{"compound": "intermetallic TiPd4Pt3", "space_group": "Immm, orthorhombic", "method": "DFT-r2SCAN", "⟨q_Bader⟩(Ti) [e]": 1.68, "⟨q_Bader⟩(Pd) [e]": -0.06, "⟨q_Bader⟩(Pt) [e]": -0.48}
{"compound": "barium magnesium ruthenium phosphide (BaMgRuP)", "space_group": "P4/nmm, tetragonal", "method": "r²SCAN+rVV10", "EFG Vzz (P) [×10²¹ V/m²]": -1.63, "electric field gradient asymmetry η at the phosphorus nucleus": 0.00}
{"compound": "calcium yttrium gallium oxide (CaY2GaO)", "space_group": "P4/mmm, tetragonal", "method": "DFT-r2SCAN", "electron occupation of the 2p subshell per oxygen atom": 5.0, "centroid of the occupied O 2p PDOS (EF = 0) [eV]": -6.50}
{"compound": "cesium aluminum telluride (CsAlTe3)", "space_group": "P2_1/c, monoclinic", "method": "r²SCAN+rVV10", "electron band mass [m_e]": 2.10}